First-principles data

Compound; Symmetry; Method; Bulk elastic modulus [GPa]
C₆PbSi₅; Pmm2; DFT-LDA; 206
chalcopyrite-type CuN₂P; -; PET-OMAD-S (machine-learned potential); 218
Ti2WSi2; P4/mbm; DFT (PBEsol); 193
SnTiZr; P4/nmm; PET-MAD-S 1.6 (machine-learned potential); 104
Al₃Ru₅; P6̄m2; DFT (PBEsol); 197
Ga₂STe₃Tl₂; P3m1; r2SCAN+D3(BJ); 24
Al₃As₄Ga; Cm; PET-OMAD-S (machine-learned potential); 69
BiCoIn₂Sn; P3m1; PET-OMat-S (machine-learned potential); 44
AuNbTi; P4/nmm; DFT (PBEsol); 167
CsInO₄RbSc; P2/m; DFT (PBEsol); 97
Ba₄SeTe₃; Pmmm; DFT (PBEsol); 34
HfTi2CuAu2Al3; Amm2; DFT (PBEsol); 143